DFT results

compound, space group, theory, E_coh (AFQMC) [eV per atom], proportion of the cohesion energy arising from correlation effects [%]
Ca3SbP, "Pm-3m, #221", AFQMC on cohesion (with the RPA's size correction), 3.425, 39